Li2WF6 (space group P42/mnm) / r2SCAN+U / electric field gradient Vzz at Li -0.051 ×10²¹ V/m² / ηQ(Li) 0.28 / modulus of the lithium nuclear quadrupole coupling e²Qq/h 0.049 MHz / highest nuclear quadrupole resonance frequency of lithium 0.025 MHz / electric field gradient Vzz at W -27.1 ×10²¹ V/m² / ηQ(W) 0.09
Na2SrBr4 (space group Imma, orthorhombic) / r2SCAN+rVV10 / electric field gradient Vzz at Sr -2.18 ×10²¹ V/m² / ηQ(Sr) 0.72 / modulus of the strontium nuclear quadrupole coupling e²Qq/h 16.1 MHz / highest nuclear quadrupole resonance frequency of strontium 2.57 MHz
SrAg2CrF8 (space group P2/m) / r2SCAN+U / electric field gradient Vzz at Cr 1.39 ×10²¹ V/m² / ηQ(Cr) 0.17 / modulus of the chromium nuclear quadrupole coupling e²Qq/h 5.03 MHz / highest nuclear quadrupole resonance frequency of chromium 2.53 MHz
SrCa3Mg4Si8O24 (space group P2, monoclinic) / r2SCAN meta-GGA / electric field gradient Vzz at Sr 9.52 ×10²¹ V/m² / ηQ(Sr) 0.37 / modulus of the strontium nuclear quadrupole coupling e²Qq/h 70.2 MHz / highest nuclear quadrupole resonance frequency of strontium 11.6 MHz